{"formula": "BaZr(BO3)2", "sg": "#11", "xc": "hybrid DFT (HSE06)", "calculated smallest direct gap [eV]": 5.10}